formula, symmetry, case, method, avg. transverse strain εT [%]
TiNbO4, "I-4m2, no. 119", +1.6% strain applied along the [110] axis, r2SCAN, -0.700
Pb2TiRuO6, I4/m, +1.6% uniaxial strain along [001], r2SCAN, -0.515
Y2O2Se, "P-3m1, no. 164", -2% strain applied along the [0001] axis, PBE, 0.556
InGaO3, "R-3, no. 148", +1.6% strain applied along the [0001] axis, PBEsol, -0.383
CoMnP, "P-62m, no. 189", +0.75% strain applied along the [1-100] axis, PBEsol, -0.224
ZrGe2N4, "R3m, no. 160", -1.5% strain applied along the [0001] axis, PBEsol, 0.431
BaSrHgAs2, "P3m1, no. 156", +3% strain applied along the [1-100] axis, PBEsol, -1.116
ordered PbS0.5Se0.5, "P4/mmm, no. 123", +2% strain applied along the [001] axis, PBEsol, -0.180
ScGe2SbTe5, "P3m1, no. 156", -0.5% strain applied along the [11-20] axis, rev-vdW-DF2, 0.134
ordered CdSe0.5Te0.5, "R-3m, no. 166", -1.2% strain applied along the [0001] axis, PBEsol, 0.404
EuSrSeTe, "R3m, no. 160", -4.5% strain applied along the [0001] axis, PBE, 1.421
TiSi3C4, "P3m1, no. 156", -1.5% strain applied along the [11-20] axis, LDA, 0.307